First-principles data

We ran r²SCAN on Na3N in P6/mmm and found that its magnetic moment is 0.00 μB per atom.
We ran r²SCAN on LuVOs2 in Pm-3m and found that its magnetic moment is 0.00 μB per atom.